Computed values

| crystal | symmetry | system | theory | remark | result |
|---|---|---|---|---|---|
| interstitial Li in amorphous ZrB2 | - | relaxed from the largest voids, mean over sites | DFT-r2SCAN | a learned potential made the glass | electrons lost by Li at the lowest-barrier hop's transition state (Bader analysis) 0.80 e; atoms-in-molecules (AIM) volume of Li at the saddle of the easiest diffusion jump 2.9 Å^3; magnetic moment of Li at the easiest hop's saddle 0 μB; Li nearest-neighbor distance in the transition state of the easiest hop 1.99 Å |
| Ag | Fm-3m, No. 225 | Li_{Ag} center | DFT-r2SCAN | - | net Bader charge of lithium 0.87 e; μ(Li) 0 μB; nearest Li–Ag separation 2.88 Å |